compound	space group	system	method	average volume per atom [A^3/atom]
Pt3Al	Pm-3m	-0.75% uniaxial strain parallel to [111]	r2SCAN+SOC	14.6
Au3In2Sn	R32	-	r2SCAN+SOC	22.3